Calculated properties

* SrF2 [Fm-3m], fluorite-type structure, in tension along [100], other stresses relaxed: DFT (r2SCAN) true tensile stress at 15% strain 15.1 GPa
* molybdenum carbide (Mo2C) [Pbcn], ζ-Fe2N structure type, a < c < b setting, uniaxial tensile stress along [001] with all other stress components relaxed to zero: DFT (r2SCAN) true tensile stress at 1% strain 3.86 GPa, true tensile stress at 2.5% strain 9.31 GPa, true tensile stress at 5% strain 17.5 GPa, true tensile stress at 7.5% strain 24.3 GPa, true tensile stress at 10% strain 29.5 GPa, true tensile stress at 12.5% strain 33.1 GPa
* Ti2N [P42/mnm], anti-rutile-type structure, in tension along [001], other stresses relaxed: DFT (PBEsol) true tensile stress at 30% strain 42.5 GPa, true tensile stress at 32.5% strain 42.2 GPa, true tensile stress at 35% strain 41.8 GPa, true tensile stress at 37.5% strain 41.4 GPa
* titanium oxide (TiO2) [I4_1/amd], anatase, [001] tension, other stress components zero: RPBE true tensile stress at 1% strain 1.00 GPa, true tensile stress at 2.5% strain 2.44 GPa, true tensile stress at 5% strain 4.75 GPa, true tensile stress at 7.5% strain 6.95 GPa, true tensile stress at 10% strain 8.96 GPa, true tensile stress at 12.5% strain 10.8 GPa
* Ge [Fd-3m], ordered alloy formed by replacing 1 out of every 16 Ge atoms with P, neutral Ge15P supercell, space group R3m, uniaxial tension along [111], all other stress components relaxed: RPBE true tensile stress at 15% strain 9.24 GPa, true tensile stress at 16.3% strain 9.29 GPa, true tensile stress at 17.5% strain 9.25 GPa, true tensile stress at 18.8% strain 8.99 GPa, true tensile stress at 20% strain 8.50 GPa
* Cu [Fm-3m], ordered alloy with Mo on 1 of 16 Cu sites, neutral Cu15Mo cell of symmetry Im-3m, in tension along [110], other stresses relaxed: RPBE true tensile stress at 1% strain 1.03 GPa, true tensile stress at 2.5% strain 2.36 GPa, true tensile stress at 5% strain 3.69 GPa, true tensile stress at 6.2% strain 3.94 GPa, true tensile stress at 6.8% strain 3.98 GPa, true tensile stress at 7.5% strain 3.93 GPa
* Hf [P63/mmc], in tension along [10-10], other stresses relaxed: DFT (PBEsol) (remark: past the first instability in r2SCAN) true tensile stress at 22.5% strain 12.8 GPa, true tensile stress at 25% strain 12.6 GPa, true tensile stress at 27.5% strain 12.0 GPa
* CdS [F-43m], in tension along [111], other stresses relaxed: DFT (PBEsol) true tensile stress at 15% strain 10.5 GPa, true tensile stress at 16.2% strain 10.9 GPa, true tensile stress at 17.5% strain 11.0 GPa, true tensile stress at 18.1% strain 10.8 GPa, true tensile stress at 18.8% strain 10.6 GPa, true tensile stress at 20% strain 9.43 GPa